DFT results

We ran PBEsol on Cd3ZnSe4 in P-43m (at 10 GPa) (remark: doubtful) and found that its orientationally averaged electronic relative permittivity εr,∞ is 7.689 and its isotropically averaged refractive index n(λ → ∞) is 2.773. We ran r²SCAN+D3(BJ) on orthorhombic CuGeO3 in Pmma (remark: not the ground state) and found that its largest atomic spin magnetic moment is 0.713 Bohr magnetons. We ran r2SCAN on SnPb3Se3Te in R3m, No. 160 ((0001) plane strained biaxially by -3%) (remark: doubtful: the cell's symmetry or starting geometry may have kept it from a lower structure) and found that its mean atomic volume is 29.3 A^3/atom. When ordered GaP0.25As0.25Sb0.5 in R3m, No. 160 (P = 3 GPa) is calculated with r²SCAN+rVV10, the mean atomic volume is 23.8 A^3/atom. When Hf2ZrSe4Te2 in P3m1 is calculated with r²SCAN+rVV10, the mean atomic volume is 27.2 A^3/atom. We ran r²SCAN+rVV10 on Ge3S2Se4 in P-3m1 and found that its mean atomic volume is 21.9 A^3/atom. We ran HSE06 on ordered Cs0.5Rb0.5VN2 in F-43m, No. 216 (under uniaxial strain of -2% in the [110] direction) and found that its mean atomic volume is 17.3 A^3/atom. We ran SevenNet-l3i5 (machine-learned potential) on Cu2BaSi in Pmmn, No. 59 and found that its isotropic shear modulus μ (Hill approximation) is 19.84 GPa, its Young's modulus E in the Hill approximation is 52.90 GPa, its VRH Poisson's ratio is 0.333, its speed of sound (longitudinal, polycrystalline) is 3.737 km s⁻¹, its polycrystalline shear wave velocity is 1.868 km s⁻¹ and its Debye temperature from elastic constants is 224.8 K. When InNi4La in F-43m, No. 216 is calculated with PBEsol, the formation energy from the elements is -0.31 eV per atom. We ran N12 on Li2AlIrO4 in P2/m and found that its formation energy from the elements is -1.82 eV per atom. We ran r2SCAN on SnHgAgCuSe2Te2 in C2, No. 5 and found that its cell length a is 8.745 Å, its b lattice parameter is 12.05 Å, its c-axis lattice parameter is 6.191 Å, its crystal density is 6.435 g cm⁻³, its average distance from each atom to its closest neighbor is 2.551 Å and its conventional-cell β is 134.4 °. We ran HSE12s on Ti6Si2As in P-62m, No. 189 and found that its DOS near EF (about ±0.2 eV) is 0.299 states/eV per atom. When ZrSe2Cl2 in P-1 is calculated with rVV10, the bulk modulus B0 is 27 GPa. We ran LDA on Hf3Se2 in I4/mmm, No. 139 (under uniaxial strain of +0.5% in the [110] direction) and found that its DOS near EF (about ±0.2 eV) is 0.353 states/eV per atom, its E_strained − E_unstrained is 0.409 meV/atom and its uniaxial stress (+ tensile, − compressive) is 1.296 GPa. We ran r2SCAN on AgZnCl3 in P-31m, No. 162 (remark: without LO-TO splitting) and found that its highest-frequency Γ mode without LO–TO splitting is 270 1/cm. We ran HSE06 on SnAlTiPbO6 in Pm, No. 6 and found that its calculated energy band gap is 0.00 eV.